First-principles data

DFT (r2SCAN) predicts that orthorhombic dicalcium stannide has an average Bader volume of Ca of 17.1 Å3 and an average Bader volume of Sn of 61.6 Å3.
DFT (r2SCAN) predicts that Lu3Os4Si13 (space group Pm-3n) has an average Bader volume of Lu of 14.2 Å3, an average Bader volume of Os of 22.3 Å3 and an average Bader volume of Si of 15.3 Å3.
r²SCAN+rVV10 predicts that C30H35N3O4 (space group P1, No. 1) has an average Bader volume of C of 9.2 Å3, an average Bader volume of H of 6.3 Å3, an average Bader volume of O of 14.6 Å3 and an average Bader volume of N of 13.0 Å3.
r²SCAN+rVV10 predicts that Cd1 Cs3 Pu2 S6 (space group C2/m, No. 12) has an average Bader volume of Cs of 35.2 Å3, an average Bader volume of Cd of 18.1 Å3, an average Bader volume of Pu of 19.8 Å3 and an average Bader volume of S of 30.5 Å3.
r²SCAN+rVV10 predicts that Al1 Sb1 Y2 (space group Amm2, No. 38) has an average Bader volume of Y of 18.2 Å3, an average Bader volume of Al of 27.7 Å3 and an average Bader volume of Sb of 38.1 Å3.
DFT (r2SCAN) gives Rb4NaF6 (space group R-3c) an average Bader volume of Rb of 25.3 Å3, an average Bader volume of Na of 7.8 Å3 and an average Bader volume of F of 17.2 Å3.
DFT (r2SCAN) predicts that MnSc2Se4 (space group Fd-3m) has an average Bader volume of Mn of 15.6 Å3, an average Bader volume of Sc of 10.8 Å3 and an average Bader volume of Se of 33.7 Å3.
DFT (r2SCAN) gives Ca6 In1 O8 (space group Fm-3m, No. 225) an average Bader volume of Ca of 11.8 Å3, an average Bader volume of In of 11.5 Å3 and an average Bader volume of O of 16.7 Å3.
DFT (r2SCAN) predicts that Ca2IrIn8 (space group P4/mmm) has an average Bader volume of Ca of 14.3 Å3, an average Bader volume of Ir of 25.3 Å3 and an average Bader volume of In of 26.5 Å3.
r²SCAN+U+rVV10 predicts that CsAgFe2Br8 (space group P-3) has an average Bader volume of Cs of 38.8 Å3, an average Bader volume of Ag of 19.5 Å3, an average Bader volume of Fe of 12.6 Å3 and an average Bader volume of Br of 36.6 Å3.
DFT (r2SCAN) gives SrAu4GaAl8 (space group P4mm) an average Bader volume of Sr of 18.5 Å3, an average Bader volume of Au of 37.4 Å3, an average Bader volume of Ga of 27.6 Å3 and an average Bader volume of Al of 8.9 Å3.
r²SCAN+rVV10 gives Y6ZnSe4 (space group Cmcm) an average Bader volume of Y of 18.6 Å3, an average Bader volume of Zn of 38.7 Å3 and an average Bader volume of Se of 30.9 Å3.
r²SCAN+rVV10 predicts that C6H12CuN2O8 (space group Fdd2, No. 43) has an average Bader volume of N of 16.2 Å3, an average Bader volume of H of 3.5 Å3, an average Bader volume of Cu of 9.3 Å3, an average Bader volume of C of 6.2 Å3 and an average Bader volume of O of 15.6 Å3.
DFT (r2SCAN) gives In5 Ir1 La3 (space group P-62m, No. 189) an average Bader volume of La of 24.6 Å3, an average Bader volume of Ir of 27.6 Å3 and an average Bader volume of In of 28.0 Å3.
DFT (r2SCAN) predicts that Mg4 Ni3 Pd1 (space group R-3m, No. 166) has an average Bader volume of Mg of 5.4 Å3, an average Bader volume of Ni of 21.9 Å3 and an average Bader volume of Pd of 26.6 Å3.
r²SCAN+rVV10 predicts that C7H10NO6P (space group P-1, No. 2) has an average Bader volume of C of 10.1 Å3, an average Bader volume of H of 3.6 Å3, an average Bader volume of P of 2.8 Å3, an average Bader volume of O of 16.5 Å3 and an average Bader volume of N of 12.0 Å3.